First-principles data

PW91 run on ordered ReS1.5Se0.5 (P3m1, #156) finished: calculated electronic band gap = 0.00 eV
PBEsol run on Li4NbAu3O8 (C2/m, #12) finished: mean distance between the Au site and its first-shell neighbors = 2.226 Å
PBE run on Heusler LiAg2In, ε_[111] = +1%, uniaxial finished: electronic density of states near the Fermi level (within about 0.2 eV) = 0.290 states/eV per atom, ⟨vF⟩ = 12.09 10⁵ m/s, energy difference ΔE with respect to the unstrained lattice = 0.537 meV atom⁻¹, σ_uniaxial (tensile > 0) = 0.970 GPa
MACE-MPA-0 (machine-learned potential) run on LaPt3B (P6/mmm, #191), -0.8% (0001) biaxial strain finished: energy difference ΔE with respect to the unstrained lattice = 2.137 meV atom⁻¹, average in-plane stress (tensile positive) = -2.542 GPa
GW (G0W0@PBE) run on ScAl3O6 (P-3m1, #164) finished: calculated electronic band gap = 6.25 eV
PBEsol run on ordered Ba0.5Ca0.5O (R-3m, #166) finished: cell volume per atom = 24.3 A^3/atom
PBEsol run on PdNi7Si8 (Cm, #8), -3% (001) biaxial strain finished: cell volume per atom = 11.9 A^3/atom
RPBE run on CdAl11 (Amm2, #38) finished: electronic density of states near the Fermi level (within about 0.4 eV) = 0.389 states/eV per atom